r2SCAN run on PdPtRu2 (P4/mmm, no. 123), in the Fe2PtPd lattice finished: density of states within about 0.2 eV of the Fermi energy = 1.312 states/eV per atom, mean carrier speed at the Fermi energy = 4.246 10⁵ m/s
LDA+SOC run on MoSe3TeZr (P3m1, no. 156) finished: density of states within about 0.2 eV of the Fermi energy = 0.297 states/eV per atom